Hf2Mg3Zr2 (Cmmm)
functional: r2SCAN
unscreened Drude plasma energy: 3.52 eV
lowest of the three principal unscreened plasma energies: 2.25 eV
energy of the lowest-lying plasmon: 13.39 eV
quasi-static Q_LSPR (−ε1/ε2) at 633 nm: 0.37
total solar absorptance of an opaque surface: 34 %
visible light transmittance of a 10 nm film: 16 %

AgCa3Ga3 (C2/m)
functional: r2SCAN
elastic stiffness C11: 66.8 GPa
elastic stiffness C12: 38.7 GPa
elastic stiffness C13: 34.2 GPa
elastic stiffness C22: 72.4 GPa
elastic stiffness C23: 30.3 GPa
elastic stiffness C33: 77.9 GPa

YAgTeSe (P21)
functional: r²SCAN+rVV10 shifted to the HSE06 gap
calculated blueshift of the absorption onset from the bandgap: 0.59 eV
direct optical absorption onset E_onset at 10 μm⁻¹: 2.63 eV
α_direct at λ = 589 nm: 1.9 per μm
ideal PCE at 0.5 μm absorber thickness (direct transitions only): 17.2 %

GeRh3V2 (Cmmm)
functional: r2SCAN
saturation magnetic polarisation Js: 0.11 T
spin polarization ratio at the Fermi level: 6 %